Simulation summary

According to r²SCAN+rVV10, H2O adsorbed on a full inhibitor layer of pyridine (bound by pyridine → C5H4N* + ½ H2; 4.5 per nm²) on clean (100)-oriented TiN surface (supercell area of 1.78 nm²) has a shortest distance from the molecule's O to the surface's Ti of 2.20 angstrom, a shortest distance from the molecule's H to the surface's N of 2.11 angstrom and a net QTAIM (Bader) charge of the adsorbed species of -0.02 e.